Calculated properties

Li3AgZr2S6 (space group C2/m) / DFT-r2SCAN / calculated band gap 0.67 eV
Bi2O3 (space group P-3m1) / DFT-HSE06 / calculated band gap 1.98 eV [experiment: Bi2O3 (tetragonal): band gap = 2.78 eV]
Cs2PaIBr5 (space group I4mm) / DFT-HSE06 / calculated band gap 3.34 eV
RbPbMn2Cl8 (space group P-3) / DFT-HSE06 / calculated band gap 0.62 eV
IrCl4F6 (space group P21/c) / DFT-HSE06 / calculated band gap 0.21 eV
ZrP2S6 (space group R3) / DFT-HSE06 / calculated band gap 2.72 eV
ZrFeIrGa (space group F-43m) / DFT-HSE06 / calculated band gap 0.00 eV
Li2MgGeSe4 (space group Pmn21) / DFT-HSE06 / calculated band gap 2.83 eV
ordered Mg0.625Zn0.375 (space group I4/mcm) / DFT-r2SCAN / calculated band gap 0.00 eV
CuPd2Cl6 (space group C2/c) / r2SCAN+U+rVV10 / calculated band gap 0.55 eV
Sr3Ca12Al (space group P4/mmm) / DFT-r2SCAN / calculated band gap 0.00 eV
Eu3SbO6 (space group R-3) / DFT-HSE06 / calculated band gap 0.00 eV
Cs2NaGaP2 (space group Ibam) / r2SCAN+rVV10 / calculated band gap 1.69 eV
SrNiNpS3 (space group Cmcm) / DFT-r2SCAN / calculated band gap 0.12 eV
Mn4Fe2Ga3 (space group P-3m1) / DFT-r2SCAN / calculated band gap 0.00 eV
Cs2Ce2HfSe6 (space group C2/m) / DFT-HSE06 / calculated band gap 2.65 eV